{"compound": "AlGaSe3", "space_group": "Pmm2, no. 25", "system": "2 + 2 superlattice", "method": "hybrid DFT (HSE06)", "calculated electronic band gap [eV]": 1.90}
{"compound": "ZnSnO3 (zinc metastannate)", "system": "2D sheet, two layers, parallel, O over Zn", "method": "r2SCAN+rVV10", "vacuum work function [eV]": 5.35}
{"compound": "TaSbRh6", "space_group": "P4/mmm, no. 123", "system": "1 + 1 superlattice", "method": "DFT (PBEsol)", "ΔHf [eV atom⁻¹]": -0.46}
{"compound": "NbMoIr2Co4", "space_group": "C2", "system": "2 + 2 superlattice", "method": "DFT (r2SCAN)", "ΔHf [eV atom⁻¹]": -0.18}
{"compound": "Tl2Ag2SeS", "space_group": "P21/m, no. 11", "system": "2 + 2 superlattice", "method": "DFT (r2SCAN)", "optical absorption threshold at 10 per micron [eV]": 1.401, "power reflection coefficient at 589 nm [%]": 35.75, "589 nm refractive index": 3.603, "589 nm extinction coefficient": 1.116, "193 nm refractive index": 1.606, "193 nm extinction coefficient": 1.999}
{"compound": "Pt4CuAuIn2", "space_group": "P4/nmm, no. 129", "system": "2 + 2 superlattice", "method": "DFT (r2SCAN)", "calculated electronic band gap [eV]": 0.00}
{"compound": "LaBrClI", "space_group": "P-1", "system": "2 + 2 superlattice", "method": "DFT (r2SCAN)", "ΔHf [eV atom⁻¹]": -2.39}
{"compound": "InSeH", "space_group": "Pm, no. 6", "method": "MS0", "average electron effective mass [m0]": 0.26}
{"compound": "NbCo2", "space_group": "Fd-3m", "experiment": "formation enthalpy -13.7 kcal/mol (298 K)", "method": "RPA@PBEsol", "remark": "doubtful: it includes the strain energy of another functional's geometry", "ΔHf [eV atom⁻¹]": -0.09}
{"compound": "NbMoAs2", "space_group": "Pc, no. 7", "system": "2 + 2 superlattice", "method": "DFT (PBEsol)", "ΔHf [eV atom⁻¹]": -0.50}
{"compound": "Co2Al2SiGe", "space_group": "P4mm, no. 99", "system": "1 + 1 superlattice", "method": "DFT (PBEsol)", "remark": "doubtful", "magnetization M [μB/atom]": 0.00}
{"compound": "TaAu4Ag", "space_group": "P4/mmm, no. 123", "method": "PET-MAD-S 1.6 (machine-learned potential)", "ΔHf [eV atom⁻¹]": -0.08}